1. gas-phase reaction RuO4 + B(OH)(OSiH3)2 → RuO3(OB(OSiH3)2)(OH), second reactant: a molecular model of boron's hydroxyl; surface modeled: silica: ωB97X-D3(BJ) (remark: a species has a lower, rearranged form) Ru Hirshfeld charge (product) 1.07 e